Simulation summary

BaTe2O6 [Cmcm, No. 63] | r2SCAN+U | shear modulus 38 GPa | modulus of elasticity 100 GPa
RuIrO4 [Cmmm, No. 65] | DFT-r2SCAN | formation energy from the elements -1.08 eV atom⁻¹